Simulation summary

a calculation of effective masses (r²SCAN on HSE06's structure, without spin-orbit coupling) run on Ca6SiN2Se in Imm2 finished: avg. m_h* = 0.42 m_0, DOS effective mass of electrons m_de = 0.59 m_0, lightest principal electron mass = 0.35 m_0, effective electron mass m_n* in the direction of largest mass = 0.43 m_0, CB to CB+1 separation ΔE at the CBM k-point = 0.01 eV, hole DOS mass = 0.69 m_0
r²SCAN+rVV10, averaged at 300 K run on Mg3Ga4Se6S3 in P-3m1 finished: avg. m_h* = 2.07 m_0
r²SCAN, averaged at 300 K run on TlCl in Fm-3m finished: avg. m_h* = 0.512 m_0; vs lab value: TlCl (Pm-3m): hole mass = 0.58 m_e (along [100], polaron mass, X point, parallel to 100, cyclotron resonance)
r²SCAN+rVV10, averaged at 300 K run on HfZrSeS5 in Pm finished: avg. m_h* = 1.47 m_0
r²SCAN+D4, averaged at 300 K run on CdSb2S3Br2 in C2/m finished: avg. m_h* = 2.34 m_0